Simulation summary

Formula  Space group  Case  Functional  Remark  Result  observed
Sc2TiO  P63/mmc  -  DFT (LDA)  -  density of states within about 0.2 eV of the Fermi level 0.809 states/eV per atom  -
orthorhombic Ca-Cd compound CaCd  No. 62  -  rVV10  -  density of states within about 0.2 eV of the Fermi level 0.860 states/eV per atom  -
monoclinic La-Fe-Ag compound La4FeAg2  No. 12  at p = 6 GPa  DFT-PBEsol  -  density of states within about 0.2 eV of the Fermi level 0.925 states/eV per atom  -
trigonal Pd-Ni-Ag-In compound PdNi2Ag2In  No. 156  lattice parameters set to PdNi2Cu2In values  DFT-PBEsol  -  density of states within about 0.2 eV of the Fermi level 0.519 states/eV per atom  -
hexagonal Mg-Co-Sn compound Mg2CoSn  No. 194  +1% equibiaxial strain in (0001)  hybrid DFT (HSE06)  -  density of states within about 0.2 eV of the Fermi level 0.353 states/eV per atom  -
Nb7Ti  I4/mmm  -  DFT-PBEsol  -  density of states within about 0.2 eV of the Fermi level 1.628 states/eV per atom; shear modulus (Hill average) 26.57 GPa; Young's modulus (Hill average) 75.82 GPa; elastic constant C11 209.9 GPa; elastic constant C12 173.4 GPa; elastic constant C13 135.2 GPa  -
hexagonal YS (yttrium sulfide)  No. 194  wurtzite input cell  DFT (r2SCAN)  -  density of states within about 0.2 eV of the Fermi level 0.722 states/eV per atom; mean Fermi velocity 4.595 10⁵ m/s; energy relative to the rocksalt structure 254.0 meV/atom  -
orthorhombic Hf-Co compound Hf5Co  No. 65  lattice parameters set to Nb5Co values  DFT-PBEsol  -  density of states within about 0.2 eV of the Fermi level 0.906 states/eV per atom  -
tetragonal Y-Sc-Ga compound YScGa6  No. 123  -  rSCAN  -  density of states within about 0.2 eV of the Fermi level 0.379 states/eV per atom  -
orthorhombic Au-Zn compound AuZn5  No. 65  -  OFR2  -  density of states within about 0.2 eV of the Fermi level 0.266 states/eV per atom  -
Zr4RuAlC2  P-6m2  at 8 GPa  DFT-PBEsol  -  density of states within about 0.2 eV of the Fermi level 0.584 states/eV per atom  -
tetragonal Sc-Ni-Ga compound ScNiGa5  No. 123  -  PBEsol+SOC  -  density of states within about 0.2 eV of the Fermi level 0.354 states/eV per atom  -
D022 NbAl3  -  -  DFT-PBEsol  -  density of states within about 0.2 eV of the Fermi level 0.164 states/eV per atom; mean Fermi velocity 2.928 10⁵ m/s  -
orthorhombic W-Mo-Ru-Cu compound WMoRuCu  No. 25  at p = 2.5 GPa  DFT (r2SCAN)  -  density of states within about 0.2 eV of the Fermi level 0.702 states/eV per atom; mean Fermi velocity 4.203 10⁵ m/s  -
tetragonal Mg-Hf-Ga compound Mg2HfGa  No. 123  -  hybrid DFT (HSE06)  -  density of states within about 0.2 eV of the Fermi level 0.317 states/eV per atom; mean Fermi velocity 6.743 10⁵ m/s; shear modulus (Hill average) 52.21 GPa; Young's modulus (Hill average) 127.8 GPa; elastic constant C11 123.5 GPa; elastic constant C12 75.24 GPa  -
tetragonal Ta-Ru compound TaRu  No. 129  -  DFT (r2SCAN)  -  density of states within about 0.2 eV of the Fermi level 0.766 states/eV per atom; mean Fermi velocity 3.645 10⁵ m/s  -
rhombohedral Nb-V-Mo compound Nb2V3Mo  No. 166  biaxially strained by -3% in the (0001) plane, cell otherwise fixed  DFT (r2SCAN)  doubtful: the average over energy may be far from the value at the Fermi level itself, and can even change the other way  density of states within about 0.2 eV of the Fermi level 0.652 states/eV per atom  -
InAlAsSb  Pmmn  -  HSEsol  -  density of states within about 0.2 eV of the Fermi level 0.305 states/eV per atom  -
trigonal Mn-Co-Sn compound Mn2Co3Sn  No. 164  -  hybrid DFT (HSE06)  -  density of states within about 0.2 eV of the Fermi level 0.459 states/eV per atom; spin polarisation near the Fermi level -44.62 %; largest spin moment on one atom 3.685 μB  -
rhombohedral Pd-Ni compound PdNi6  No. 166  lattice parameters set to FeNi6 values  DFT-PBEsol  -  density of states within about 0.2 eV of the Fermi level 1.580 states/eV per atom; spin polarisation near the Fermi level -76.86 %; largest spin moment on one atom 0.643 μB  -
tetrataenite (FeNi)  -  at p = 2 GPa  DFT (LDA)  -  density of states within about 0.2 eV of the Fermi level 0.658 states/eV per atom; mean Fermi velocity 4.353 10⁵ m/s; spin polarisation near the Fermi level -25.02 %; largest spin moment on one atom 2.469 μB  Fe0.5Ni0.5 (alloy, Fm-3m) at ambient pressure: ordered moment 2.54 μB (single crystal, for Fe, 300 K, disordered, neutron scattering)
A15 V3Si  Pm-3n  +2.25% shear strain between [110] and [001]  DFT-PBEsol  -  density of states within about 0.2 eV of the Fermi level 1.485 states/eV per atom; energy relative to the unstrained cell 1.220 meV/atom; shear stress 1.538 GPa  -
monoclinic Zr2Nb2Si3 (zirconium niobium silicide)  No. 12  -  WC  -  density of states within about 0.2 eV of the Fermi level 0.449 states/eV per atom  -
rhombohedral Pd-Pt-Ni compound Pd3Pt2Ni3  No. 160  lattice parameters set to Fe3Pt2Ni3 values  DFT (r2SCAN)  -  density of states within about 0.2 eV of the Fermi level 0.662 states/eV per atom; spin polarisation near the Fermi level -37.89 %; largest spin moment on one atom 1.002 μB  -
monoclinic Zn2LaAuTe4 (zinc lanthanum gold telluride)  No. 10  at p = 4 GPa  vdW-DF3-opt2  doubtful: the cells may differ in a second way, such as a distortion that only some of them made, so their differences needn't come from the stated change  density of states within about 0.2 eV of the Fermi level 0.169 states/eV per atom  -
monoclinic Sc6Si2BC  No. 12  -  vdW-DF-cx  -  density of states within about 0.2 eV of the Fermi level 0.823 states/eV per atom  -
rhombohedral InBiS2 (indium bismuth sulfide)  No. 166  -  DFT-PBEsol  -  density of states within about 0.2 eV of the Fermi level 0.138 states/eV per atom  -
monoclinic Y-Ga compound Y5Ga4  No. 12  -  DFT (r2SCAN)  -  density of states within about 0.2 eV of the Fermi level 0.638 states/eV per atom  -
tetragonal Rh-Ni-Cu-Al compound RhNi2Cu2Al5  No. 99  -0.5% equibiaxial strain in (001)  AM05  -  density of states within about 0.2 eV of the Fermi level 0.342 states/eV per atom  -
orthorhombic Ca-Au-Pb compound CaAu5Pb2  No. 71  -  revTPSS  -  density of states within about 0.2 eV of the Fermi level 0.324 states/eV per atom  -
TiWNiSi3  Amm2  -  hybrid DFT (HSE06)  -  density of states within about 0.2 eV of the Fermi level 0.324 states/eV per atom  -
orthorhombic V-Au compound VAu2  No. 71  -  hybrid DFT (HSE06)  not the ground state; doubtful: it relaxed to a cell whose proportions differ from the given one's by over 8%  density of states within about 0.2 eV of the Fermi level 0.336 states/eV per atom; spin polarisation near the Fermi level -15.56 %; largest spin moment on one atom 2.539 μB  -